According to LAK + a wind-force scattering model, the jump of one host Zr atom into a neighboring Zr vacancy in Al3Zr [Pm-3m] (4.09 Å jump with fractional vector 1, 0, 0) (remark: the same calculation in r2SCAN missed its lab check; may depend on the cell's size; another atom leaves its site on the way; its sign is often wrong in transition metals) has a K (= Z*w·ρ, j ∥ jump direction, negative along the electron flow) of -424 μΩ-cm.
At the PBEsol + a wind-force scattering model level, the vacancy-mediated jump of one Al solute atom into an adjacent vacant Cu site in cubic Cu [Fm-3m] (2.53 Å jump with fractional vector 0, 0.5, 0.5) (remark: the same calculation in r2SCAN missed its lab check) shows a K (= Z*w·ρ, j ∥ jump direction, negative along the electron flow) of -100 μΩ-cm.
According to PBEsol + a wind-force scattering model, the vacancy-mediated jump of one Rh solute atom into an adjacent vacant Ru site in hexagonal Ru [P63/mmc] (2.7 Å jump with fractional vector 1, 1, 0) (remark: the same calculation in r2SCAN missed its lab check; the calculated sign isn't robust; its sign is often wrong in transition metals) has a K (= Z*w·ρ, j ∥ jump direction, negative along the electron flow) of 11 μΩ-cm.
According to PBEsol + a wind-force scattering model, the migration of a lattice Ni atom into a neighboring V_Ni site in trigonal Ni2Al3 [P-3m1] (4.15 Å jump with fractional vector 0.33, 0.67, 0.71) (remark: the same calculation in r2SCAN missed its lab check; its sign is often wrong in transition metals; the jump passes through an intermediate minimum) has a K (= Z*w·ρ, j ∥ jump direction, negative along the electron flow) of -286 μΩ-cm.
At the LAK + a wind-force scattering model level, the vacancy-mediated jump of one Zr solute atom into an adjacent vacant Rh site in cubic Rh [Fm-3m] (2.69 Å jump with fractional vector 0, 0.5, 0.5) (remark: the same calculation in r2SCAN missed its lab check; its sign is often wrong in transition metals) shows a K (= Z*w·ρ, j ∥ jump direction, negative along the electron flow) of 60 μΩ-cm.
According to PBEsol + a wind-force scattering model, the vacancy-mediated jump of one Mo solute atom into an adjacent vacant Au site in cubic Au [Fm-3m] (2.92 Å jump with fractional vector 0, 0.5, 0.5) (remark: the same calculation in r2SCAN missed its lab check; the functionals differ widely; not relaxed in its magnetic state; may depend on the cell's size) has a K (= Z*w·ρ, j ∥ jump direction, negative along the electron flow) of -455 μΩ-cm.
According to PBEsol + a wind-force scattering model, the migration of a lattice Mo atom into a neighboring V_Mo site in monoclinic Al8Mo3 [C2/m] (3.33 Å jump with fractional vector -0.19, 0, -0.32, from the 4i Mo site to an equivalent one, cell with β = 101°) (remark: the same calculation in r2SCAN missed its lab check; the scattering model may not suit this case; may be far off, as the crystal has few carriers; the calculated sign isn't robust; its sign is often wrong in transition metals) has a K (= Z*w·ρ, j ∥ jump direction, negative along the electron flow) of 3511 μΩ-cm.
According to r2SCAN + a wind-force scattering model, the migration of a lattice Ta atom into a neighboring V_Ta site in hexagonal TaSi2 [P6222] (3.24 Å jump with fractional vector 0.5, 0, -0.33) (remark: this method missed its lab check; its sign is often wrong in transition metals) has a K (= Z*w·ρ, j ∥ jump direction, negative along the electron flow) of -393 μΩ-cm, a K (= ρ·Z_wind, j ∥ c, negative along the electron flow) of -477 μΩ-cm and a K (Z_wind × ρ, electron wind), j ⊥ c, negative in the direction of electron flow of -323 μΩ-cm.
At the PBEsol + a wind-force scattering model level, the jump of one host Si atom into a neighboring Si vacancy in YSi [Cmcm] (3.84 Å jump with fractional vector 0, 0, -1) (remark: the same calculation in r2SCAN missed its lab check; not relaxed in its magnetic state; its sign is often wrong in transition metals) shows a K (= Z*w·ρ, j ∥ jump direction, negative along the electron flow) of -104 μΩ-cm.
According to LAK + a wind-force scattering model, the migration of a lattice Rh atom into a neighboring V_Rh site in cubic RhSi [P213] (2.89 Å jump with fractional vector -0.19, -0.31, 0.5) (remark: the same calculation in r2SCAN missed its lab check; may be far off, as the crystal has few carriers; its sign is often wrong in transition metals) has a K (= Z*w·ρ, j ∥ jump direction, negative along the electron flow) of -190 μΩ-cm.
At the LAK + a wind-force scattering model level, the migration of a lattice Si atom into a neighboring V_Si site in orthorhombic IrSi [Pnma] (3.61 Å jump with fractional vector 0.14, -0.5, -0.5) (remark: the same calculation in r2SCAN missed its lab check; the crystal distorts easily, so it may depend on the cell; may depend on the cell's size; its sign is often wrong in transition metals) shows a K (= Z*w·ρ, j ∥ jump direction, negative along the electron flow) of 327 μΩ-cm.
According to PBEsol + a wind-force scattering model, the migration of a lattice Si atom into a neighboring V_Si site in orthorhombic PdSi [Pnma] (3.45 Å jump with fractional vector 0, -1, 0) (remark: the same calculation in r2SCAN missed its lab check; its sign is often wrong in transition metals; the jump passes through an intermediate minimum) has a K (= Z*w·ρ, j ∥ jump direction, negative along the electron flow) of -147 μΩ-cm.
According to LAK + a wind-force scattering model, the migration of a lattice Au atom into a neighboring V_Au site in monoclinic AuAl [P21/m] (3.43 Å jump with fractional vector 0, -1, 0, from the 2e Au site whose nearest neighbor is Al at 2.61 Å to an equivalent one, cell with β = 92°) (remark: the same calculation in r2SCAN missed its lab check; may depend on the cell's size) has a K (= Z*w·ρ, j ∥ jump direction, negative along the electron flow) of -138 μΩ-cm.
According to PBEsol + a wind-force scattering model, the jump of one host Zr atom into a neighboring Zr vacancy in ZrAl [Cmcm] (4.27 Å jump with fractional vector 0, 0, 1) (remark: the same calculation in r2SCAN missed its lab check; may depend on the cell's size; its sign is often wrong in transition metals) has a K (= Z*w·ρ, j ∥ jump direction, negative along the electron flow) of -327 μΩ-cm.
According to LAK + a wind-force scattering model, the vacancy-mediated jump of one Hf solute atom into an adjacent vacant W site in cubic W [Im-3m] (2.74 Å jump with fractional vector 0.5, 0.5, 0.5) (remark: the same calculation in r2SCAN missed its lab check; its sign is often wrong in transition metals) has a K (= Z*w·ρ, j ∥ jump direction, negative along the electron flow) of 37 μΩ-cm.
According to r2SCAN + a wind-force scattering model, the migration of a lattice Ni atom into a neighboring V_Ni site in orthorhombic NiSi [Pnma] (2.64 Å jump with fractional vector -0.5, 0, 0.12) (remark: this method missed its lab check; its sign is often wrong in transition metals) has a K (= Z*w·ρ, j ∥ jump direction, negative along the electron flow) of -191 μΩ-cm and an electromigration wind-force coefficient K, Z*_wind × ρ, with j ∥ a (negative = force in the direction of electron flow) of -157 μΩ-cm.